Calculated properties

chalcopyrite magnesium silicon arsenide
functional: AMSET (on r2SCAN's bands)
electron mobility (μ$_{e}$) of the cell's absorber: 385.2 cm²/Vs
μ$_{p}$ in the cell: 308.2 cm²/Vs

monoclinic Ge$_{4}$SiS$_{6}$ in No. 9
functional: AMSET (on r2SCAN's bands)
electron mobility (μ$_{e}$) of the cell's absorber: 10.8 cm²/Vs
μ$_{p}$ in the cell: 7.3 cm²/Vs

GeAs4Se8 in F-43m
functional: AMSET (on r2SCAN's bands)
electron mobility (μ$_{e}$) of the cell's absorber: 207.2 cm²/Vs
μ$_{p}$ in the cell: 42.0 cm²/Vs

ScGeSe3 in R-3, light: lamp, lifetime: 1, gap: HSE06, bands: semilocal, electron mobility: 0.12
functional: a device simulation on DFT inputs
remark: with an input set by hand
electron mobility (μ$_{e}$) of the cell's absorber: 0.1 cm²/Vs

orthorhombic diholmium trisulfide (Ho$_{2}$S$_{3}$) in No. 62
functional: AMSET (on r2SCAN's bands)
electron mobility (μ$_{e}$) of the cell's absorber: 69.1 cm²/Vs
μ$_{p}$ in the cell: 28.7 cm²/Vs

tetragonal BeZnSi$_{2}$P$_{4}$ in No. 82
functional: AMSET (on r2SCAN's bands)
electron mobility (μ$_{e}$) of the cell's absorber: 869.8 cm²/Vs
μ$_{p}$ in the cell: 403.0 cm²/Vs

Ba3Y2O6 in I4/mmm
functional: AMSET (on r2SCAN's bands)
electron mobility (μ$_{e}$) of the cell's absorber: 4.4 cm²/Vs
μ$_{p}$ in the cell: 3.2 cm²/Vs

monoclinic Ag$_{2}$Ga$_{2}$Se$_{3}$S in No. 5
functional: AMSET (on r2SCAN's bands)
electron mobility (μ$_{e}$) of the cell's absorber: 469.2 cm²/Vs
μ$_{p}$ in the cell: 42.3 cm²/Vs